Calculated properties

At the r²SCAN+U and HSE06 level, SrFeRuO6 [P312] shows an effective e_33 along the optimum direction of 0.10 C m⁻², a maximum longitudinal piezoelectric strain constant of 0.5 pC/N, a largest shear piezoelectric strain coefficient of 2.7 pC/N, a magnitude of d_h of 0.0 pC/N, a maximum longitudinal piezoelectric voltage coefficient g_33* of 2.5 mV m/N and a largest squared electromechanical coupling coefficient for thickness vibration of 0.0 %.
According to DFT-r2SCAN, BiIrTe [P2_13] has a wavenumber shift per unit pressure of the highest-lying mode of 3.2 cm-1/GPa, a γ_i of the highest-frequency mode of 2.10, a minimum mode Grüneisen parameter for frequencies at or above 50 cm-1 of 0.5 and a bulk modulus of 120 GPa.